Ge2N2O (#36), +2% uniaxial strain along [010], other dimensions held by PBE0@PBE → calculated band gap 4.95 eV
ilmenite-type ZnGeO3, -2.25% biaxial strain in the (11-20) plane by LDA → calculated band gap 2.56 eV
Ti8Fe6IrPt (#139) by HSE12s → calculated band gap 0.00 eV
C16H6Cl2N4 (#14) by HSE06+D3(BJ) → calculated band gap 2.33 eV
Ti2ZrRuN4 (#187) by HSE06 → calculated band gap 0.00 eV
TiIr2 (#227) by LDA → calculated band gap 0.00 eV
MoS2 (#12) by mBEEF → calculated band gap 0.00 eV
half-Heusler YNiBi (#216) by PBEsol → calculated band gap 0.20 eV
MnB2 (#191), -1.2% uniaxial strain along [0001] by mTASK → calculated band gap 0.00 eV; vs experimental value: unstrained MnB2 (P6/mmm): band gap = 0 eV (a metal, no gap)
TaCoAgAl (F-43m) by SCAN → calculated band gap 0.00 eV
MnFe3Co3 (#42) by r2SCAN+rVV10 → calculated band gap 0.00 eV
NiAg (#51), spins ferromagnetic by PBEsol+SOC → calculated band gap 0.00 eV
C10H2Br2O2S2 (C2/c) by DD-r2SCANH → calculated band gap 2.34 eV
Fr8Pd4Bi3Sb (Imm2) by r²SCAN → calculated band gap 0.00 eV
C28H24N2O4S4 (#2), at 0.5 GPa by HSEsol → calculated band gap 1.67 eV
PdGeO3 (#12) by ωB97X → calculated band gap 7.80 eV
Mg4Pt2GaSn (#187), +0.5% uniaxial strain along [1-100] by r²SCAN → calculated band gap 0.00 eV
CsNaZnS2 (#15), +3% uniaxial strain along [100], other dimensions held by PBEsol → calculated band gap 2.38 eV
Cs4RbAgO2Se (#123) by HSE06 → calculated band gap 2.26 eV
Fr2NiH4 (#139), at 1.5 GPa by r²SCAN → calculated band gap 1.20 eV
Hf3NbO8 (#65), -1% uniaxial strain along [001] by HSE06 (remark: doubtful: a missing or small moment may come from starting with too little spin, or none) → calculated band gap 0.00 eV
Pb6S5 (#12) by HSE06 → calculated band gap 0.00 eV
Cd2InSbO6 (R3), on the lattice of Mg2InSbO6 by RS-DDH → calculated band gap 3.76 eV
BaAu2AlGa (#25) by r²SCAN → calculated band gap 0.00 eV
MnFe8Ni3 (#47), at 10 GPa by PBEsol → calculated band gap 0.00 eV
HfS2Br2 (#12) by CAM-B3LYP → calculated band gap 5.53 eV
C20H17N3O3 (#1), at 4 GPa by DD-RSH-CAM → calculated band gap 5.29 eV
PbSr2RhO5 (#71) by HSE06 → calculated band gap 0.00 eV
KAg2AuS2 (#15) by r2SCANh → calculated band gap 2.37 eV
CsLaS2 (#166), +1.6% biaxial strain in the (11-20) plane by LDA → calculated band gap 2.27 eV
cubic perovskite TlNiF3 by r2SCAN+rVV10 (remark: not the ground state) → calculated band gap 2.25 eV
LuF3 (#221) by PBE0 → calculated band gap 9.71 eV